Computed values

When W migration by the vacancy mechanism in Pt (Fm-3m) (path: the lowest for long-range travel, on Pt's site, paired with a vacancy of Pt) is calculated with PBEsol (remark: a rival form or path lies close; it may have changed its form; this method missed its lab check), the migration barrier at +2% biaxial strain in the (111) plane in the most favourable orientation is 2.772 eV.